DFT results

- extra Rh atom in H-free amorphous silicon oxycarbide with 9% C, in charge state 0, mean value across supercells: DD-PBE0 on r²SCAN geometries (remark: not checked against measurements; the glass is a bond-switching model) Em (10 Å, from lowest-energy site) 1.94 eV
- excess Ni atom in non-crystalline Si2N2O, in charge state 0, mean value across supercells: r²SCAN (remark: not checked against measurements; a learned potential made the glass) Em (10 Å, from lowest-energy site) 2.36 eV
- extra W atom in organosilicate glass (SiCOH) with one methyl group to each Si, in charge state +1, mean value across supercells: HSE06 on r²SCAN geometries (remark: not checked against measurements; the glass is a bond-switching model; a saddle is unconfirmed; a lower path may be missing) Em (10 Å, from lowest-energy site) 5.18 eV
- interstitial metal atom, Ag, in a-SiN:H with hydrogen concentration of 20 at.%, in charge state 0, mean value across supercells: r²SCAN (remark: not checked against measurements; the glass is a bond-switching model; charge or spin leaves the guest in some cells; the glass settles at the lowest site, which raises the barrier) Em (10 Å, from lowest-energy site) 1.81 eV
- excess Co atom in non-crystalline GeO2, in charge state +2, mean value across supercells: PBEsol on r²SCAN geometries (remark: not checked against measurements; a learned potential made the glass) Em (10 Å, from lowest-energy site) 1.30 eV
- excess Ir atom in non-crystalline Ga2O3, in charge state 0, mean value across supercells: r²SCAN (remark: not checked against measurements; a learned potential made the glass; charge or spin leaves the guest in some cells) Em (10 Å, from lowest-energy site) 3.08 eV
- an extra Fe atom in organosilicate glass (SiCOH) with CH2 as a quarter of its bridges, charge 0, mean over cells: HSE06 on r²SCAN geometries (remark: not checked against measurements; the glass is a bond-switching model; charge or spin leaves the guest in some cells; an electronic state is unsure; a lower path may be missing) Em (10 Å, from lowest-energy site) 2.44 eV
- an extra Zn atom in amorphous Nb2O5, charge +2, mean over cells: HSE06 on r²SCAN geometries (remark: not checked against measurements; a learned potential made the glass) Em (10 Å, from lowest-energy site) 1.12 eV
- an extra La atom in porous organosilicate glass (SiCOH) with two methyl groups to three Si, charge +1, mean over cells: PBEsol on r²SCAN geometries (remark: not checked against measurements; the glass is a bond-switching model; a lower path may be missing; a saddle is unconfirmed) Em (10 Å, from lowest-energy site) 2.84 eV
- densified glassy SiO2 with a single In interstitial, in charge state +1, mean value across supercells: HSE06 on r²SCAN geometries (remark: not checked against measurements; the glass is a bond-switching model) Em (10 Å, from lowest-energy site) 2.43 eV
- Ru_i in a-SiOCN:H (11% H), in charge state 0, mean value across supercells: r²SCAN+rVV10 on r²SCAN geometries (remark: not checked against measurements; the glass is a bond-switching model; a saddle is unconfirmed; an electronic state is unsure; a lower path may be missing) Em (10 Å, from lowest-energy site) 2.45 eV